HSE06 gives C on B's site next to interstitial H in BN [F-43m] (charge +1, spin 1/2, about C3v symmetry, nucleus: N with 1 C at 1.44 Å and 3 B at 1.57 to 1.62 Å, 1.44 Å from the atom with the most spin, mean of 3 alike) a ¹⁴N isotropic hyperfine coupling constant of -3.17 MHz, a dipolar hyperfine coupling T of ¹⁴N (A∥ = A_iso + 2T) of 2.39 MHz, a ¹⁴N quadrupole coupling constant e²qQ/h of 2.74 MHz, a η of 0.16, a Voronoi spin population of the atom of 0.023 electrons and an atomic s spin population ρs (PAW sphere) of -0.001 electrons.

HSE06 gives the point defect Ta_Al in AlN (aluminium nitride) (charge -1, spin 3/2, about Cs symmetry, nucleus: N with 4 Al at 1.85 to 1.91 Å, 3.53 Å from the atom with the most spin) (remark: sensitive to the k-mesh) a ¹⁴N isotropic hyperfine coupling constant of 12.1 MHz, a dipolar hyperfine coupling T of ¹⁴N (A∥ = A_iso + 2T) of 0.90 MHz, a ¹⁴N quadrupole coupling constant e²qQ/h of -0.28 MHz, a η of 0.20, a Voronoi spin population of the atom of 0.076 electrons and an atomic s spin population ρs (PAW sphere) of 0.012 electrons.

DD-PBE0 on HSE06 geometries gives the Fe_Ga–Zn_Ga pair in GaN (gallium mononitride) (charge 0, spin 2, about C1 symmetry, nucleus: N with 1 Fe at 1.95 Å and 3 Ga at 1.95 to 1.97 Å, 1.95 Å from the atom with the most spin) a ¹⁴N isotropic hyperfine coupling constant of 6.94 MHz, a dipolar hyperfine coupling T of ¹⁴N (A∥ = A_iso + 2T) of 1.51 MHz, a ¹⁴N quadrupole coupling constant e²qQ/h of -0.76 MHz and a Voronoi spin population of the atom of 0.171 electrons.

PBEsol on HSE06 geometries predicts that the point defect Sc_Si in beta-trisilicon tetranitride [P63/m, #176] (charge 0, spin 1/2, about Cs symmetry, nucleus: N with 3 Si at 1.75 to 1.77 Å, 2.83 Å from the atom with the most spin, mean of 2 alike) has a ¹⁴N isotropic hyperfine coupling constant of 4.57 MHz, a dipolar hyperfine coupling T of ¹⁴N (A∥ = A_iso + 2T) of 5.02 MHz, a ¹⁴N quadrupole coupling constant e²qQ/h of -1.32 MHz and a Voronoi spin population of the atom of 0.097 electrons.